Q: What does ωB97M-V/SMD//B3LYP-D4 give for the aqueous wet-etch step in which water breaks the Si-Br bond of the post-halogen-etch silicon model cluster Si(SiH3)3-Br (associative reaction in pure water with 4 more waters included explicitly) (remark: this method missed its lab check; in ωB97M-V/SMD it lies below a neighboring minimum, so is no barrier from that side)?
A: The Gibbs free energy of TS2 (Si–Br bond cleavage with H transfer) relative to the separated reactants at 25 °C is 9.4 kJ mol⁻¹.

Task: estimate the r2SCAN-D4/SMD//B3LYP-D4 result for Al-P bond breaking by H3PO4(aq) in AlP modeled as an AlCl2(H2O)-PH2 cluster (with 3 extra explicit water molecules and 1 M etchant, route where the new group first attaches to the metal) (remark: this method missed its lab check; the vibrations don't confirm a saddle; includes the metal's uptake of water; the metal may hold too few waters).
Answer: ΔG‡(TS2) with respect to the separated reactants for Al–O bond formation at 25 °C -42.7 kJ mol⁻¹

Q: What does r2SCAN-D4/SMD//B3LYP-D4 give for Si–Br bond rupture by F⁻(aq) in the post-halogen-etch silicon model cluster Si(SiH3)3–Br (extra explicit waters: 2, etchant: 1 M, mechanism: associative) (remark: this method missed its lab check; no saddle was found, so a constrained structure stands in for it)?
A: The Gibbs energy at 25 °C of the second transition state, where the silicon–bromine bond breaks, referenced to infinitely separated reactants is -42.0 kJ mol⁻¹.

Q: What does ωB97M-V/SMD//B3LYP-D4 give for the aqueous cleavage of the Ge-Ge bond of Ge(GeH3)(OH)2-GeH3 (a cluster model of germanium) by HF (2 further explicit waters, etchant at 1 mol/L, direct path with no adduct) (remark: this method missed its lab check; in ωB97M-V/SMD it lies below a neighboring minimum, so is no barrier from that side)?
A: The relative Gibbs energy of TS2 (hydrogen transfer, 25 °C, separated reactants as zero) is 122.7 kJ mol⁻¹.

Q: What does ωB97M-V/SMD//B3LYP-D4 give for Si(OH)2F-NHSiH3 + HO2⁻ (O-O intact) in aqueous solution, Si-N bond cleavage (silicon nitride cluster model) (extra explicit waters: 3, etchant: 1 M, mechanism: associative) (remark: this method missed its lab check; in ωB97M-V/SMD it lies below a neighboring minimum, so is no barrier from that side)?
A: The relative Gibbs energy of TS2 (hydrogen transfer, 25 °C, separated reactants as zero) is 8.2 kJ mol⁻¹.

Q: What does r2SCAN-D4/SMD//B3LYP-D4 give for F⁻-induced Nb–O bond scission in the Nb2O5 model cluster NbO(OH)2-ONbO(OH)2 in water (with 3 extra explicit water molecules and 1 M etchant, route where the new group first attaches to the metal) (remark: this method missed its lab check; no saddle was found, so a constrained structure stands in for it; includes the metal's uptake of water; the metal may hold too few waters; forms with a further bridge, which can be much lower, were left out)?
A: The Gibbs energy at 25 °C of the second transition state, where the niobium–oxygen bond breaks, referenced to infinitely separated reactants is -23.0 kJ mol⁻¹.

Q: What does ωB97M-V/SMD//B3LYP-D4 give for the breaking of the Si-O bond in SiF3-OH with H2PO4⁻ as the aqueous etching species (extra explicit waters: 3, etchant: 1 M, mechanism: associative) (remark: this method missed its lab check; in ωB97M-V/SMD it lies below a neighboring minimum, so is no barrier from that side)?
A: The relative Gibbs energy of TS2 (hydrogen transfer, 25 °C, separated reactants as zero) is 7.1 kJ mol⁻¹.

Task: estimate the ωB97M-V/C-PCM//B3LYP-D4 result for Sc–O bond cleavage in Sc(OH)F(H2O)-OSc(OH)2(H2O) (a cluster model of Sc2O3) by H2O2 in aqueous solution with the reagent's O–O bond left intact (with 3 extra explicit water molecules and 1 M etchant, route where the new group first attaches to the metal) (remark: this method missed its lab check; in ωB97M-V/SMD it lies below a neighboring minimum, so is no barrier from that side; includes the metal's uptake of water; the metal may hold too few waters; forms with a further bridge, which can be much lower, were left out).
Answer: relative Gibbs energy of TS2 (hydrogen transfer, 25 °C, separated reactants as zero) -119.1 kJ mol⁻¹

Task: estimate the r2SCAN-D4/SMD//B3LYP-D4 result for Si–O bond scission in aqueous Si(OSiH3)3-OH, a molecular model of SiO2, by H2O with the aid of NH3 (extra explicit waters: 3, etchant: 1 M, mechanism: associative) (remark: this method missed its lab check; in ωB97M-V/SMD it lies below a neighboring minimum, so is no barrier from that side).
Answer: relative Gibbs energy of TS2 (hydrogen transfer, 25 °C, separated reactants as zero) 34.5 kJ mol⁻¹

Task: estimate the ωB97M-V/SMD//B3LYP-D4 result for Hf–O bond cleavage in Hf(OH)F2-OHf(OH)3 (a cluster model of HfO2) by H2O2 in aqueous solution with the reagent's O–O bond left intact (with 3 extra explicit water molecules and 1 M etchant, route where the new group first attaches to the metal) (remark: this method missed its lab check; in ωB97M-V/SMD it lies below a neighboring minimum, so is no barrier from that side; includes the metal's uptake of water; the metal may hold too few waters; forms with a further bridge, which can be much lower, were left out).
Answer: relative Gibbs energy of TS2 (hydrogen transfer, 25 °C, separated reactants as zero) -115.4 kJ mol⁻¹

Q: What does ωB97M-V/SMD//B3LYP-D4 give for the aqueous cleavage of the Si-O bond of Si(OH)3-OC(O)CH3 (a cluster model of deposited SiO2) by HF with H3O⁺ (1 M pre-complexed etchant, +3 explicit H2O, associative route) (remark: this method missed its lab check; in ωB97M-V/SMD it lies below a neighboring minimum, so is no barrier from that side)?
A: The Gibbs energy at 25 °C of the second transition state, where the silicon–oxygen bond breaks, referenced to infinitely separated reactants is 5.7 kJ mol⁻¹.

Q: What does PBE0-D3(BJ)/SMD//B3LYP-D4 give for the aqueous cleavage of the Ge-O bond of GeH3-OH by F⁻ (3 further explicit waters, etchant at 1 mol/L, associative path) (remark: this method missed its lab check; no saddle was found, so a constrained structure stands in for it; in ωB97M-V/SMD it lies below a neighboring minimum, so is no barrier from that side; a structure keeps a stray imaginary mode)?
A: The Gibbs free energy of TS2 (Ge–O bond cleavage with H transfer) relative to the separated reactants at 25 °C is 79.9 kJ mol⁻¹.

Q: What does ωB97M-V/SMD//B3LYP-D4 give for the Ge–H bond of GeH2(SiH3)–H, a SiGe cluster model, cleaved by OH⁻ with N(CH3)4⁺ in water (extra explicit H2O: 3, etchant: 1 mol/L, preassociated, pathway: direct, no adduct) (remark: this method missed its lab check; in ωB97M-V/SMD it lies below a neighboring minimum, so is no barrier from that side)?
A: The relative Gibbs energy of TS2 (hydrogen transfer, 25 °C, separated reactants as zero) is 102.4 kJ mol⁻¹.

Q: What does ωB97M-V/C-PCM//B3LYP-D4 give for the H2SO4-assisted Si(NH2)3-N(SiH3)2 + H2O reaction (aqueous Si–N cleavage, silicon nitride cluster model) (1 M pre-complexed etchant, +3 explicit H2O, associative route) (remark: this method missed its lab check; in ωB97M-V/SMD it lies below a neighboring minimum, so is no barrier from that side)?
A: The relative Gibbs energy of TS2 (hydrogen transfer, 25 °C, separated reactants as zero) is -50.2 kJ mol⁻¹.

Q: What does ωB97M-V/C-PCM//B3LYP-D4 give for In–Sb oxidation by Br2(aq) in InSb modeled as the InCl2(H2O)-SbH2 cluster (stepwise oxidation mechanism, 3 additional explicit waters, etchant concentration 1 mol/L) (remark: this method missed its lab check; the vibrations don't confirm a saddle; includes the metal's uptake of water; the metal may hold too few waters)?
A: The Gibbs energy at 25 °C of the second transition state, where the indium–antimony bond breaks, referenced to infinitely separated reactants is -146.7 kJ mol⁻¹.

Task: estimate the r2SCAN-D4/SMD//B3LYP-D4 result for F⁻-induced Si-Ge bond rupture with NH4⁺ present in the SiH2(GeH3)-GeH3 cluster model of SiGe in aqueous media (1 M pre-complexed etchant, +3 explicit H2O, associative route) (remark: this method missed its lab check; no saddle was found, so a constrained structure stands in for it; in ωB97M-V/SMD it lies below a neighboring minimum, so is no barrier from that side).
Answer: Gibbs energy at 25 °C of the second transition state, where the silicon–germanium bond breaks, referenced to infinitely separated reactants 76.7 kJ mol⁻¹

Q: What does PBE0-D3(BJ)/SMD//B3LYP-D4 give for Si-N bond breaking by HF(aq) plus H3O⁺(aq) in SiCN modeled as a SiF3-NHCH3 cluster (1 M pre-complexed etchant, +3 explicit H2O, associative route) (remark: this method missed its lab check; no saddle was found, so a constrained structure stands in for it)?
A: The ΔG‡ of TS2 (Si–F bond making with H transfer, 25 °C) measured from the separated reactants is -17.1 kJ mol⁻¹.

Q: What does LC-ωPBE-D3(BJ)/SMD//B3LYP-D4 give for neutral aqueous hydrolysis of GaCl2(H2O)–AsH2 (a cluster mimicking GaAs) at the Ga–As bond (+3 explicit H2O, pure H2O, hydrolysis) (remark: this method missed its lab check; in ωB97M-V/SMD it lies below a neighboring minimum, so is no barrier from that side; includes the metal's uptake of water; the metal may hold too few waters)?
A: The Gibbs energy at 25 °C of the second transition state, where the gallium–arsenic bond breaks, referenced to infinitely separated reactants is 21.5 kJ mol⁻¹.

Task: estimate the ωB97M-V/C-PCM//B3LYP-D4 result for the aqueous cleavage of the Si-O bond of Si(OH)2F-OSiH3 (a cluster model of SiO2) by HF2⁻ (6 further explicit waters, etchant at 1 mol/L, associative path) (remark: this method missed its lab check; in ωB97M-V/SMD it lies below a neighboring minimum, so is no barrier from that side).
Answer: relative Gibbs energy of TS2 (hydrogen transfer, 25 °C, separated reactants as zero) 28.1 kJ mol⁻¹

Q: What does ωB97M-V/SMD//B3LYP-D4 give for the aqueous oxidation of the Si-Si bond of Si(OH)3-SiH2PH2 (a cluster model of phosphorus-doped silicon) by H2O2 (stepwise oxidation mechanism, 3 additional explicit waters, etchant concentration 1 mol/L) (remark: this method missed its lab check; in ωB97M-V/SMD it lies below a neighboring minimum, so is no barrier from that side)?
A: The relative Gibbs energy of TS2 (hydrogen transfer, 25 °C, separated reactants as zero) is 64.8 kJ mol⁻¹.

Task: estimate the r2SCAN-D4/SMD//B3LYP-D4 result for aqueous-phase Si–N bond scission by F⁻/NH4⁺ in the SiN_x model cluster Si(NH2)(OH)2-NH2 (1 M pre-complexed etchant, +3 explicit H2O, associative route) (remark: this method missed its lab check; in ωB97M-V/SMD it lies below a neighboring minimum, so is no barrier from that side).
Answer: relative Gibbs energy of TS2 (hydrogen transfer, 25 °C, separated reactants as zero) 16.5 kJ mol⁻¹

Task: estimate the ωB97M-V/C-PCM//B3LYP-D4 result for the aqueous cleavage of the Si-N bond of SiF3-N(SiH3)2 (a cluster model of silicon nitride) by OH⁻ (6 further explicit waters, etchant at 1 mol/L, associative path) (remark: this method missed its lab check; in ωB97M-V/SMD it lies below a neighboring minimum, so is no barrier from that side).
Answer: ΔG‡(TS2) with respect to the separated reactants for Si–O bond formation at 25 °C -37.1 kJ mol⁻¹ and ΔG‡ of TS4 (Si–N bond scission) measured from the separated reactants at 25 °C -62.7 kJ mol⁻¹

Q: What does r2SCAN-D4/SMD//B3LYP-D4 give for Si–H bond cleavage in Si(OH)3-H via acid hydrolysis with H3O⁺ in water (extra explicit waters: 3, etchant: 1 M, mechanism: associative) (remark: this method missed its lab check; in ωB97M-V/SMD it lies below a neighboring minimum, so is no barrier from that side; a structure keeps a stray imaginary mode; probably too high, as the hydronium must stay beside the bond)?
A: The relative Gibbs energy of TS2 (hydrogen transfer, 25 °C, separated reactants as zero) is 57.3 kJ mol⁻¹.

Q: What does ωB97M-V/C-PCM//B3LYP-D4 give for F⁻-induced Si–O bond scission in Si(CH3)F2–OSiH3 (low-k SiCOH cluster model) in aqueous solution (extra explicit waters: 3, etchant: 1 M, mechanism: associative) (remark: this method missed its lab check; no saddle was found, so a constrained structure stands in for it)?
A: The Gibbs energy at 25 °C of the second transition state, where the silicon–oxygen bond breaks, referenced to infinitely separated reactants is 75.9 kJ mol⁻¹.